First-principles data

DFT-r2SCAN predicts that Mn on Ta's site in Ta2AlC (P63/mmc) has a local magnetic moment on Mn of 3.30 μ_B, a relaxation volume ΔV_rel of -2.3 Å3 and a minimum Mn-C distance of 2.14 Å.
HSE06 ΔSCF on r2SCAN+rVV10 geometries gives a C atom (bonded to 3 H and Si; one of 3 alike) of intact adsorbed SiMe3(NMe2) on clean hexagonal La2O3(0001) (adsorption density 0.83 nm⁻²) (remark: its lab check passed, but had no case like this; a little less sure, as it converged slowly) an E_B(C 1s) (adsorbate-free surface E_vac = 0, calibrated to one experimental line) of 289.02 eV.
HISS gives a V_O-Sn_In pair in cubic diindium trioxide (6-fold O-coordinated In site, mean distance 2.19 Å, total magnetic moment 1 μB for q = +2 and 0 μB for q = +1) (remark: one charge is never the lowest (negative U); the pair isn't bound at some charges; the host also self-traps holes; from an extrapolated curve; such barriers missed their lab check, and real ones can be far lower) an E_b (Marcus), hole capture, q = +1 of 0.81 eV.
HSE06 on r2SCAN geometries predicts that an O atom (neighbours Ga at 1.85 Å (which has 4 O), Ga at 1.91 Å (4 O), In at 2.32 Å (6 O); 3.11 Å from the defect) at an O vacancy with one H 4.1 Å away (charge 0; as H on metal; the missing O was bonded to 1 In and 2 Ga; the metals nearest to the vacant site are In at 1.7 Å, Ga at 2.3 Å, Zn at 2.3 Å, Zn at 3.8 Å and Ga at 3.8 Å) in reduced-density amorphous InGaZnO4 (ρ = 4.75 g cm⁻³) (remark: not checked against measurements; a learned potential made the glass; this form is never the stable one in HSE06) has a ¹⁷O a_iso of -68.8 MHz, a smallest-magnitude ¹⁷O A-tensor principal component of -58.1 MHz, an intermediate-magnitude principal value of the ¹⁷O hyperfine tensor of -59.1 MHz and a ¹⁷O hyperfine tensor eigenvalue of greatest magnitude of -89.3 MHz.